Calculated properties

* gaseous V(SiH3)Cl3, name: trichloro(silyl)vanadium: ωB97M-V//ωB97X-D3(BJ) V 3d character of the added electron's orbital in the geometry-optimised anion 82 %, Cl 3p character of the added electron's orbital in the geometry-optimised anion 15 %, RMS radius of the excess-electron orbital in the relaxed anion 1.3 Å